{"formula": "aqueous-phase H3O⁺-promoted hydrolysis of the Ge–O linkage in GeH3-OH", "case": "3 further explicit waters, etchant at 1 mol/L, associative path", "xc": "ωB97M-V/C-PCM//B3LYP-D4", "remark": "this method missed its lab check", "Gibbs energy barrier at 25 °C (largest rise from the reactants or any minimum reached first) [kJ/mol]": 33.4, "log10 of the Eyring rate per bond in s⁻¹ (25 °C, 1 mol/L of etchant)": 6.9}
{"formula": "amorphous In2O3", "case": "In atom (neighbours O at 2.05, 2.08, 2.12 and 2.33 Å; nearest metal In at 3.26 Å; 2.1 Å from the defect) with the most spin in its sphere at an O vacancy with one H 3.3 Å away (charge 0; as H on metal; the missing O was bonded to 3 In; the metals nearest to the vacant site are In at 1.6 Å, In at 2.1 Å, In at 2.4 Å, In at 3.1 Å and In at 3.8 Å)", "xc": "LAK on r²SCAN geometries", "remark": "a learned potential made the glass; this form is never the stable one in HSE06", "net s spin on the atom (in its PAW sphere) [electrons]": 0.056, "net p spin on the atom (in its PAW sphere) [electrons]": 0.064, "net d spin on the atom (in its PAW sphere) [electrons]": 0.007}
{"formula": "O vacancy in the near-interface region of SiO2 on strained Si0.5Ge0.5(001) (matched to Si)", "case": "5.7 Å into the amorphous SiO2 from interface 1, total charge 0, reaction: Si-Si + a free H atom → Si• + H-Si, or a bridge of H", "xc": "r2SCAN", "remark": "one path at one site in one model; not checked against measurements", "reverse barrier [eV]": 1.71}
{"formula": "gas-phase dissociative electron attachment e⁻ + FeCpEt(CO)2 → FeEt(CO)2⁻ (rearranged) + Cp", "xc": "r²SCAN-D4//ωB97X-D3(BJ)", "remark": "not checked against measurements; the double hybrid and the other functionals disagree", "thermochemical threshold energy at 0 K [eV]": 2.09}